Calculated properties

clean W(110), reaction Hf(NMe2)4 → C8H23HfN4* + H* (by C-H scission; Hf(NMe2)4 = tetrakis(dimethylamido)hafnium) at a full inhibitor layer of benzotriazole (bound by benzotriazole → C6H5N3*; 2.0 per nm²), less one molecule per cell,, at a gas pressure of 10 Pa, in a 1.48 nm² simulation cell; transition-state theory on optB88-vdW//r2SCAN+rVV10 (remark: not checked against measurements; with estimated vibrations); activation energy of the reaction from the adsorbed state, from the local Arrhenius slope at 250 °C: 0.54 eV; log10(k/s⁻¹) from the adsorbed state at 250 °C: 7.9; log10 kr (reverse reaction, kr in s⁻¹) at 250 °C: 1.5; lg of the reactive collision probability at the surface at 250 °C: 0.0
clean Ru(0001), reaction Hf(OiPr)4 → C12H27HfO4* + H* (by C-H scission; Hf(OiPr)4 = tetraisopropoxohafnium) at a full inhibitor layer of aniline (bound by aniline → C6H6N* + ½ H2; 1.9 per nm²), at a gas pressure of 10 Pa, in a 1.57 nm² simulation cell; transition-state theory on r2SCAN+rVV10 (remark: not checked against measurements; an unconfirmed saddle; with estimated vibrations); activation energy of the reaction from the adsorbed state, from the local Arrhenius slope at 250 °C: 0.95 eV; log10 of the frequency factor for reaction of the adsorbed molecule in s⁻¹ at 250 °C: 13.1; log10(k/s⁻¹) from the adsorbed state at 250 °C: 3.9; log10 kr (reverse reaction, kr in s⁻¹) at 250 °C: 8.2; lg of the reactive collision probability at the surface at 250 °C: 0.0